SrCu4P2 [R-3m] was studied in DFT-r2SCAN, where its absorption of a small sphere in water (400 to 700 nm) equals 14 μm²/μm³ and its absorption of a small sphere in water (700 to 1350 nm) equals 3.0 μm²/μm³. ReOBr4 [I4/m] was studied in DFT-HSE06, where its sizes of the largest moments within atomic spheres (Re) equals 0.41 μB. Within DFT-r2SCAN, Mo3FeB3 [Cmcm] is found to have an electrons per atom (filled shells, Mo 4d) of 5.1, a band centre from the Fermi level (filled shells, Mo 4d) of -3.62 eV, an electrons per atom (filled shells, Fe 3d) of 6.7, a band centre from the Fermi level (filled shells, Fe 3d) of -2.84 eV, an electrons per atom (filled shells, B 2p) of 2.5 and a band centre from the Fermi level (filled shells, B 2p) of -4.99 eV. BiCm3Sn4O14 [R-3m, #166] was studied in DFT-r2SCAN, where its volume equals 13.5 Å³ per atom. Within DFT-r2SCAN, CuSbSe [Pnma, #62] is found to have a states at Fermi level with spin-orbit coupling of 0.03 per eV per atom. Hf3Zn11 [Immm] was studied in DFT-r2SCAN, where its resistivity times mean free path along worst axis equals 19.2 ×10⁻¹⁶ Ω m². Within r2SCAN+SOC, KHIBr [Pm] is found to have a valence spin splitting of 0.00 meV, a valence spin splitting coefficient α of 0.08 eV Å and a conduction spin splitting of 0.00 meV. Within DFT-r2SCAN, GaRh5Ta2 [Pbam, #55] is found to have an interband ε2 (0.5 eV) of 38, an interband ε2 (0.75 eV) of 38, an interband ε2 (1 eV) of 36, an interband ε2 (1.25 eV) of 29, an interband ε2 (1.5 eV) of 29 and an interband ε2 (2 eV) of 28.